crystal  symmetry  functional  computed widest gap near the Fermi level [eV]  computed gap between filled and empty levels [eV]
Mg2Cd2STe3  Pmm2  HSE06@PBE  1.861  1.861
ReSTe  I-4m2  PBEsol0  1.253  1.253